* orthorhombic Nb3SiB (space group Cmcm, no. 63): DFT-r2SCAN formation energy -0.65 eV per atom
* Cr3CoP4 (space group Pm): DFT-r2SCAN shear modulus 91.5 GPa, Young's modulus 209 GPa, Poisson ratio 0.14, density 5.36 g/cm³, hydrostatic bulk modulus 94.2 GPa, universal anisotropy index 0.52
* tetragonal PtRh2LaB (space group P4/mmm, no. 123): DFT-r2SCAN (remark: metallic, and in good metals electrons carry most of the heat) electronic thermal conductivity by Wiedemann Franz at 300 K 37 W/(m K), bulk over shear modulus 3.53, longitudinal sound speed 4.61 km/s, transverse sound speed 2.09 km/s, mean sound speed 2.36 km/s, Debye temperature 280 K, minimum lattice thermal conductivity 0.78 W/(m K)
* rhombohedral Sc3MnK4Te8 (space group R-3m, no. 166): r²SCAN+rVV10 formation energy -1.29 eV per atom
* monoclinic Pd2NiSe6 (space group C2/m, no. 12): r²SCAN+rVV10 permittivity at 633 nm (ε1) 3.6, permittivity at 633 nm (ε2) 24
* C3H6N4O5 (space group P21/c): r²SCAN+rVV10 formation energy -0.20 eV per atom
* monoclinic RhK3Cl6 (space group P21/c, no. 14): r²SCAN+rVV10 nearest neighbours (Rh–Cl) 2.34 Å, nearest neighbours (K–Cl) 2.98 Å
* monoclinic NaLaSe2O6 (space group P21/c, no. 14): DFT-r2SCAN quadrupole coupling size (La) 38.2 MHz, highest NQR line (La) 8.05 MHz
* orthorhombic InPd4Ti5 (space group Pmmm, no. 47): DFT-r2SCAN calculated band gap 0.00 eV
* VCrFeAl (space group F-43m): DFT-r2SCAN states at the Fermi level per eV per atom of its element (V 3d) 0.53, states at the Fermi level per eV per atom of its element (Cr 3d) 1.13, states at the Fermi level per eV per atom of its element (Fe 3d) 1.01, states at the Fermi level per eV per atom of its element (Al 3p) 0.077
* rhombohedral AlGaPdSr (space group R3m, no. 160): DFT-r2SCAN permittivity at 633 nm (ε1) -4.8, permittivity at 633 nm (ε2) 5.7
* monoclinic Ga3AuHf2 (space group Cm, no. 8): DFT-r2SCAN bulk modulus 134 GPa